We ran r²SCAN+rVV10 on the etch step *OH + *OH → *O + H2O(g) (H2O forming from OH and a neighbouring OH; once the site has reacted with 2 HF) on pristine IrO<sub>2</sub>(110) surface (1.20 nm² surface cell) and found that its Bader charge of the reacting H atom at the transition state is 0.62 e. When the reaction O-H* + Ga2Cl6 → O-Ga2Cl5* + HCl (first ligand exchange) on hydroxylated α-Al2O3(0001), with 15.3 bridging OH per nm² (1.37 nm² cell) is calculated with r²SCAN+rVV10, the Bader charge of the reacting H atom at the transition state is 0.47 e and the Bader charge of the reacting Ga atom at the transition state is 1.85 e.